According to r2SCAN+rVV10, the band of the N-H stretch of weakly hydrogen-bonded NH bonded to two Si (mixed with the antisymmetric N-H stretch of NH2 bonded to Hf and Si; one mode per cell) at the reacting site after the step N-H* + Hf(NMe2)4 → N-Hf(NMe2)3* + HNMe2 on NH<sub>2</sub>/NH-terminated β-Si<sub>3</sub>N<sub>4</sub>(0001) (6.0 NH<sub>2</sub> nm⁻², 6.0 NH nm⁻²) (cell area 1.5 nm²) (remark: such values missed their lab check in r2SCAN+rVV10; the product may have lower forms; rough for a hydrogen-bonded group) has an anharmonic frequency (Morse estimate) of 3358 cm⁻¹.
According to r2SCAN+rVV10, the band of the O-H stretch of hydrogen-bonded OH bonded to Si (the lower in wavenumber of 2 such; one mode per cell) at the reacting site after the step O-H* + Hf(MeCp)2Me(OMe) → O-Hf(MeCp)2(OMe)* + CH4 on α-cristobalite SiO<sub>2</sub>(101) slab bearing 4.9 single silanols (≡Si-OH) per square nanometer of surface (cell area 1.6 nm²) (remark: such values missed their lab check in r2SCAN+rVV10; the product may have lower forms; rough for a hydrogen-bonded group) has an anharmonic frequency (Morse estimate) of 3220 cm⁻¹.
At the r2SCAN+rVV10 level, the band of the symmetric N-H stretch of weakly hydrogen-bonded NH2 bonded to Al and Hf (one mode per cell) at the reacting site after the step N-H* + Hf(NEtMe)4 → N-Hf(NEtMe)3* + HNEtMe on AlN(10-10) with all Al on-top sites singly occupied by NH<sub>2</sub> and all N on-top sites by H (cell area 0.9 nm²) (remark: noisy force constants; the product may have lower forms; rough for a hydrogen-bonded group) shows an anharmonic frequency (Morse estimate) of 3194 cm⁻¹.
At the r2SCAN+rVV10 level, the band of the O-H stretch of weakly hydrogen-bonded OH bonded to two Hf (one mode per cell) at the reacting site after the step OH* + aniline → NHPh* + H2O on HfO<sub>2</sub>(-111) (monoclinic, hydroxylated, terminal OH 2.3/nm², bridging OH 2.3/nm²) (cell area 1.3 nm²) (remark: such values missed their lab check in r2SCAN+rVV10; the product may have lower forms; rough for a hydrogen-bonded group) shows an anharmonic frequency (Morse estimate) of 3374 cm⁻¹.